Simulation summary

PBE gives Bi2InAg3O6 [C2/m, monoclinic] (remark: doubtful: the cell and its end members may not have kept one structure) a mixing enthalpy with respect to R-3m AgInO2 and R-3m AgBiO2 of -7.409 meV/atom.
HSE06 gives BiIn2Ag3O6 [C2/m, monoclinic] (remark: doubtful: it includes the strain energy of another functional's geometry) a mixing enthalpy with respect to R-3m AgInO2 and R-3m AgBiO2 of -2.583 meV/atom.